Computed values

formula, space group, system, functional, remark, result
4H-silicon carbide, -, "defect pair of a C-on-Si antisite defect and a C-on-Si antisite defect, 4H polytype, charge +1, spin 1/2, on the quasi-cubic site of Si and the quasi-cubic site of Si, about C1 symmetry, nucleus: C with 1 C at 1.66 Å and 3 Si at 1.92 to 1.94 Å, 2.51 Å from the atom with the most spin", r2SCAN on HSE06 geometries, in a test radical the isotropic part was over 25% off the all-electron value, A_iso(¹³C) 56.0 MHz; anisotropic ¹³C HFC A_aniso (A∥ = A_iso + 2A_aniso) 6.00 MHz
C, Fd-3m, "N on C's site next to S on C's site, charge 0, spin 1/2, about Cs symmetry, nucleus: C with 4 C at 1.51 to 1.55 Å, 3.95 Å from the atom with the most spin", PBEsol on HSE06 geometries, this charge is never the stable one, A_iso(¹³C) 38.4 MHz; anisotropic ¹³C HFC A_aniso (A∥ = A_iso + 2A_aniso) 0.96 MHz; Voronoi atomic spin population ρ 0.013 electrons